* free-standing (001) slab of tetragonal (P42/nmc) HfO2 with 6 cation layers, clean surfaces, biaxial strain ε = +3%, indices of the 3.6 × 3.6 × 5.2 Å bulk cell: r2SCAN+rVV10 (remark: not checked against measurements) in-plane σ_bulk parallel to the 5.19 Å cell edge at the same strain (σ > 0 in tension) 17.40 GPa, σ_22 for bulk material strained to match the film (axis 2 in-plane and perpendicular to the 5.19 Å cell edge, tension positive) 17.40 GPa, abs(σ_xy) of the bulk at equal strain (x ∥ 5.19 Å cell edge, xy = film plane) 0.02 GPa